[PET-MAD-S 1.6 (machine-learned potential)] AlZn [P4/mmm]: E_form = 0.1 eV per atom